{"formula": "VMoS2Se2", "sg": "P-6m2, no. 187", "case": "+1.6% biaxial strain in the (0001) plane", "xc": "PBE+D3(BJ)", "V/N [Å3/atom]": 18.7}
{"formula": "Sc5GaN6", "sg": "C2/m, no. 12", "xc": "RPBE", "reciprocal of the direction-averaged inverse hole effective mass [m₀]": 0.431}